Calculated properties

We ran LDA (CP2K, unrelaxed, minimal basis) on a Σ19(116) grain boundary in Mo with S in hole 1 and O in hole 2 and O for its tight atom and found that its specific grain boundary resistance is 0.681 fΩ m².

When oxygen on a monolayer of Zn on Ir(111) is calculated with r2SCAN (VASP), the oxygen adsorption energy (θ = 1/4 ML) is -2.12 eV, the oxygen adsorption energy for the coverage step from 1/4 to 1/2 ML is -1.62 eV, the differential adsorption energy of oxygen on going from 1/2 to 1 monolayer is 0.481 eV, the adsorption-induced work-function shift ΔΦ at θ = 1/4 ML is 0.68 eV and the ν_⊥(O) at 1/4 ML is 431 cm⁻¹.

When Sb for Si in plane 2 (site 3, with 1 Mo and 4 Si as neighbours) at a contact of amorphous Mo0.33Si0.67 on Si, sample 1 is calculated with HSE06 + SOC, the ΔE_seg (bulk reference) is -0.857 eV and the change in n-type Schottky barrier height is 0.236 eV.

When P for Si in the film (site 13, with 6 Ti and 1 Si as neighbours) at a contact of amorphous Ti0.50Si0.50 on Si, sample 8 is calculated with a tunnelling model on HSE06 + SOC, the log₁₀ of contact resistivity ρ_c in Ω-cm² is -9.01.

When a Σ13(510) grain boundary in Mo with O in hole 1 and its tight atom taken out is calculated with PET-MAD (a learned potential), the E_seg per defect is -2.38 eV, the boundary energy γ is 0.344 J m⁻² and the excess volume per unit grain boundary area is 0.467 Å.

When indium replacing silicon at site 2 (surrounded by 3 Co and 4 Si) in atomic plane 1 of sample 1 of an amorphous Co₀.₅₀Si₀.₅₀ contact on silicon is calculated with a tunnelling model on r2SCAN (our DFT code, on VASP's structure), the log₁₀ of contact resistivity ρ_c in Ω-cm² is -9.17.

When the Si⁰–Si²⁺–O pathway for silicon migration in model D of the Si(110)–SiO₂ interface (case 25: r_Si–Si = 2.35 Å, θ_Si–O–Si = 134°) is calculated with HSE06 (CP2K, on relaxed structures), the net energy change on hopping is 0.952 eV and the diffusion barrier is 1.20 eV.

We ran kinetic Monte Carlo on the mean of r2SCAN and BEEF-vdW on oxygen on the (0001) face of ruthenium after a 30-langmuir dose of O₂ at 450 K and found that its oxygen coverage is 0.67 ML.